Simulation summary

trigonal Pt7Ni2 [#162], 7.5 GPa / PBEsol / volume per atom: 13.8 Å3/atom
tetragonal Hf2GaBi3 [#115], biaxially strained by -1.5% in the (001) plane / PET-MAD-S 1.6 (machine-learned potential) / volume per atom: 23.7 Å3/atom